Task: estimate the r2SCAN+rVV10 result for Hf₆TeSe₃ (space group Amm2) (remark: doubtful: it includes the strain energy of another functional's geometry).
Answer: mixing energy relative to Hf₃Te₂ and Hf₃Se₂ in the I4/mmm structure 8.081 meV/atom